Computed values

r2SCAN+D3(BJ) run on HfVTe4 [P-3m1], 2 + 2 superlattice finished: net spin moment = 0.22 μB/atom
DFT (r2SCAN) run on CoSeS [Pmn21] finished: net spin moment = 0.33 μB/atom
hybrid DFT (HSE06) run on Mn2N [#58] finished: net spin moment = 1.85 μB/atom
DFT-PBEsol run on FePtCo2Mn4Pd4 [#1], superlattice, 2/2 stacking (remark: not the ground state) finished: net spin moment = 1.86 μB/atom
DFT-PBEsol run on L21 Co2MnGa finished: net spin moment = 1.02 μB/atom; vs experiment: saturation moment per atom 1 μB (cubic Heusler)
PBEsol+SOC run on Co6AlGa [#123], superlattice, 1/1 stacking finished: net spin moment = 0.91 μB/atom
hybrid DFT (HSE06) run on CoCuAuNi2 [P4mm], 1 + 1 superlattice finished: net spin moment = 0.71 μB/atom
DFT-PBEsol run on MnCu5 [#38] (remark: not the ground state) finished: net spin moment = 0.61 μB/atom
DFT-PBEsol run on Cs2NiRhS4 [#10], superlattice, 1/1 stacking finished: net spin moment = 0.12 μB/atom
BEEF-vdW run on SnMoO4 [I41md] finished: net spin moment = 0.33 μB/atom
DFT-PBEsol run on Fe2Pt2NiAuCu2 [P-4m2], 1 + 1 superlattice finished: net spin moment = 0.94 μB/atom
hybrid DFT (HSE06) run on Ru2NiPt8Au [Pmm2], 1 + 1 superlattice finished: net spin moment = 0.75 μB/atom
PBEsol+SOC run on Zr4CoRh [P4/mmm], 1 + 1 superlattice finished: net spin moment = 0.10 μB/atom
hybrid DFT (HSE06) run on KRbGd2Se2S2 [#6], superlattice, 2/2 stacking finished: net spin moment = 1.75 μB/atom
DFT-PBEsol run on Mn2NiPdAl4 [#47], superlattice, 2/2 stacking finished: net spin moment = 0.50 μB/atom
MVS run on CsCl-type NdHg finished: net spin moment = 1.95 μB/atom